With optB88-vdW, we obtain for LaBrI₂ in P2₁/m (remark: doubtful: it includes the strain energy of another functional's geometry) a ΔHf of -2.12 eV atom⁻¹. With LAK, we obtain for InBa₂AsO₆ in Fm-3m an electron band mass of 0.16 m₀.